{"formula": "VMn2O4", "sg": "Cm, no. 8", "xc": "r2SCAN+U", "cell volume per atom [Å³ per atom]": 11.2}
{"formula": "AlMgSiN3", "sg": "P2_1, no. 4", "xc": "an optimally tuned hybrid", "theoretical band-gap energy [eV]": 6.42}
{"formula": "CoRbO2", "sg": "P4_2/m, no. 84", "xc": "r2SCAN+U", "net magnetic moment μ [μ_B/atom]": 0.20}
{"formula": "BaSi3P2S4", "sg": "C2, no. 5", "case": "wavelength: 2090", "xc": "at 2090 nm, r2SCAN carried to HSE06's gap by Miller's rule", "maximum phase-matched effective nonlinear coefficient at 2090 nm [pm/V]": 14.12, "phase-matched second-harmonic figure of merit d_eff²/n³ at a fundamental wavelength of 2090 nm [pm²/V²]": 14.35, "Kurtz–Perry effective NLO coefficient d_KP at a fundamental wavelength of 2090 nm [pm/V]": 13.59, "largest nonlinear optical coefficient d at 2090 nm with all waves polarised in the same direction [pm/V]": 23.03}